Calculated properties

When tetragonal LaPaO4 (I41/amd) is calculated with DFT (PBEsol), the cell volume per atom is 14 A^3/atom.